Simulation summary

crystal  symmetry  theory  net magnetic moment [μB/atom]
O₄PdTe  P2/m, No. 10  r2SCAN+rVV10  0.00
CMn₂Ti₃  R32, No. 155  DFT (r2SCAN)  0.00
Cu₈Lu₃O₁₆  P4̄, No. 81  r2SCAN+U  0.00
V2WO7  Cm  r2SCAN+U+rVV10  0.00